Computed values

formula, space group, system, theory, vacuum work function [eV], experiment
Ti5Mn4Fe, P4/mmm, "(100) surface, ending in Mn4Fe over 5 Ti", r2SCAN meta-GGA, 3.66, -
In, Fm-3m, "(100) surface, ending in In over In", r2SCAN meta-GGA, 3.99, "In (tetragonal, In type, I4/mmm): work function = 4.08 eV"
Sr3Mn2WO9, P-3m1, "(0001) surface, ending in half a plane of Mn over SrO3", r2SCAN meta-GGA, 2.76, -
Ba3 Mg1 O1, "Pm-3m, No. 221", "(110) facet, top layer a half-occupied layer of Ba, then BaMgO", r2SCAN+rVV10, 2.66, -
Fe2 Ni1 Si1, "F-43m, No. 216", "(100) facet, top layer FeSi, then FeNi", r2SCAN meta-GGA, 4.00, -
Al8 Mn4 Yb1, "I4/mmm, No. 139", "(101) facet, top layer YbMn2Al2, then Al", r2SCAN meta-GGA, 3.85, -
B1 Nb1 Pt1, "Cmcm, No. 63", "(110) facet, top layer Nb, then Nb", r2SCAN meta-GGA, 4.17, -
CdSnSb2, I-42d, "(101) surface, ending in half a plane of Cd over Sb and Cd", r2SCAN+rVV10, 4.04, -
Co1 Ni1 Si4, "R-3m, No. 166", "(10-11) facet, top layer Si, then Co", r2SCAN meta-GGA, 4.91, -
ordered CoGa0.5Al0.5, "P4/mmm, No. 123", "(001) facet, top layer a half-occupied layer of GaAl, then 2 Co", r2SCAN meta-GGA, 4.44, -
Al3 N4 Ti1, "Pm-3m, No. 221", "(100) facet, top layer Al2N2, then AlTiN2", r2SCAN meta-GGA, 2.34, -
Ge2 Sb1 Te4, "C2/m, No. 12", "(001) facet, top layer a half-occupied layer of Ge, then Te", r2SCAN+rVV10, 4.82, -